DFT results

Formula & Symmetry & Case & Functional & Result & observed \\
\hline
cubic diamond (C) & - & uniaxial strain ∥ [110]: -1.5% & HSE06 & computed direct gap E$_g$,dir 6.699 eV & unstrained C (diamond, Fd-3m): smallest direct gap 7.02 eV (single crystal, 295 K, type IIb, optical) \\
CaAg$_2$GeS$_4$ & No. 23 & - & GW (G0W0@HSE06) & computed direct gap E$_g$,dir 2.000 eV & - \\
LT-TiPtGe & - & uniaxial strain ∥ [001]: +2% & HSE06 & computed direct gap E$_g$,dir 2.566 eV; E(ε) − E(0) 2.858 meV atom⁻¹; uniaxial tensile stress (negative in compression) 2.548 GPa & - \\
Sb$_2$Se$_2$Te & No. 160 & - & r2SCANh & computed direct gap E$_g$,dir 0.741 eV & - \\
AlNbO$_4$ (aluminum niobium oxide) & No. 216 & - & DD-r2SCANH & computed direct gap E$_g$,dir 9.272 eV & - \\
LaVO4 & P4/nbm & at 3 GPa & LAK & computed direct gap E$_g$,dir 3.112 eV & - \\
RhAlBr$_6$ (rhodium aluminum bromide) & No. 5 & using the RhAlCl$_6$ cell parameters & vdW-DF3-opt2 & computed direct gap E$_g$,dir 1.507 eV & - \\
La$_2$CaSnO$_6$ (lanthanum calcium tin oxide) & No. 148 & using the La$_2$PbSnO$_6$ cell parameters & HSEsol & computed direct gap E$_g$,dir 5.258 eV & - \\
MgLa$_2$SiO$_6$ & No. 87 & (001) plane strained biaxially by -2.4% & r2SCAN & computed direct gap E$_g$,dir 3.920 eV & - \\
ZnSbO2I & P21/m & - & mTASK & computed direct gap E$_g$,dir 3.727 eV & - \\
LiBiS$_2$ (lithium bismuth sulfide) & No. 166 & (0001) plane strained biaxially by +1.5% & DD-r2SCANH & computed direct gap E$_g$,dir 2.114 eV & - \\
Mg$_2$CdZnSe$_4$ (magnesium cadmium zinc selenide) & No. 8 & - & DD-r2SCANH & computed direct gap E$_g$,dir 3.252 eV & - \\